{"formula": "CuScP2", "sg": "P2_1/m", "xc": "DFT-r2SCAN", "ρ [g/cm³]": 4.69, "signed distance to the hull of all other phases (positive above) [meV atom⁻¹]": 36, "atomization energy per atom [eV atom⁻¹]": 4.57, "DOS at EF [per eV per atom]": 0.15}
{"formula": "SnPtS", "sg": "R3", "xc": "r2SCAN+rVV10", "ΔHf [eV atom⁻¹]": -0.68}
{"formula": "NbNaSe2", "sg": "P6_3/mmc", "xc": "DFT-r2SCAN", "conduction-band effective mass [m_e]": 0.58}
{"formula": "octalithium stannate (Li8SnO6)", "sg": "R-3", "xc": "DFT-r2SCAN", "high-frequency dielectric constant ε∞": 3.06}
{"formula": "ThCeN2Te", "sg": "P4/nmm", "xc": "DFT-HSE06", "calculated VBM–CBM gap [eV]": 1.44}
{"formula": "silver diphosphide (AgP2)", "sg": "P2_1/c", "xc": "DFT-r2SCAN", "electron density-of-states effective mass [m_e]": 0.94, "m*e along the lightest axis [m_e]": 0.36, "largest principal value of the conduction-band effective mass tensor [m_e]": 1.01, "interband spacing to the next-higher band at the electron band edge [eV]": 0.61, "m*_DOS,h [m_e]": 0.78, "hole effective mass in the lightest direction [m_e]": 0.29}
{"formula": "SiN2H4", "sg": "Cmc2_1", "xc": "DFT-HSE06", "calculated VBM–CBM gap [eV]": 2.06}
{"formula": "Pd9SrSb2P3", "sg": "P-62m", "xc": "DFT-r2SCAN", "total magnetic moment per atom [Bohr magnetons per atom]": 0.00}
{"formula": "MgSr2O2F2", "sg": "I4/mmm", "xc": "DFT-r2SCAN", "ΔHf [eV atom⁻¹]": -3.40}
{"formula": "BaBeSiO4", "sg": "Cm", "xc": "DFT-r2SCAN", "high-frequency dielectric constant ε∞": 2.82, "frequency of the lowest Γ-point optical mode [cm^-1]": 59, "maximum phonon frequency ω_max at Γ (with NAC) [cm^-1]": 1064, "average frequency of the IR-active modes [cm^-1]": 127}
{"formula": "ZnCuAs", "sg": "F-43m", "xc": "DFT-HSE06", "calculated minimum direct band gap [eV]": 0.28}
{"formula": "CaSr2F6", "sg": "Immm", "xc": "DFT-r2SCAN", "static k value": 7.0}
{"formula": "Rb2Te2", "sg": "P-62m", "xc": "r2SCAN+rVV10", "ΔHf [eV atom⁻¹]": -1.00}
{"formula": "RaCuP", "sg": "P63/mmc", "xc": "r2SCAN+rVV10", "ΔHf [eV atom⁻¹]": -0.75}
{"formula": "RhMg2B6", "sg": "Cmmm", "xc": "DFT-r2SCAN", "volume per atom [Å³/atom]": 9.4}
{"formula": "ScBr3Cl2", "sg": "C2/m", "xc": "derived from perturbation theory for the dielectric response (r2SCAN)", "largest principal refractive index": 2.47, "largest principal value of Z*(Sc) [e]": 5.00}
{"formula": "Mg5SrSbAs3", "sg": "P3m1", "xc": "r2SCAN+rVV10", "calculated VBM–CBM gap [eV]": 1.26}
{"formula": "HfO2", "sg": "C2/m", "observed": "HfO2 (phase not stated): formation enthalpy -1140 kJ/mol (298 K)", "xc": "DFT-r2SCAN", "ΔHf [eV atom⁻¹]": -3.72}
{"formula": "ScAlMoO6", "sg": "Pbcn", "xc": "r2SCAN+U", "ρ [g/cm³]": 4.66, "signed distance to the hull of all other phases (positive above) [meV atom⁻¹]": 70}
{"formula": "ZrMgLi2O4", "sg": "Imm2", "xc": "DFT-r2SCAN", "total magnetic moment per atom [Bohr magnetons per atom]": 0.00}
{"formula": "GaBi3Se6", "sg": "I4_1/amd", "xc": "r2SCAN+rVV10", "ρ [g/cm³]": 6.59, "signed distance to the hull of all other phases (positive above) [meV atom⁻¹]": 74, "atomization energy per atom [eV atom⁻¹]": 3.12}
{"formula": "Tl2TiO3", "sg": "P-1", "xc": "DFT-r2SCAN", "volume per atom [Å³/atom]": 19.2}
{"formula": "GaVRu2", "sg": "Cmcm", "xc": "DFT-PBE", "signed spin polarisation of the current (majority +, minority −) [%]": 0.0}
{"formula": "RhNbP", "sg": "Pnma", "xc": "DFT-r2SCAN", "volume per atom [Å³/atom]": 14.2}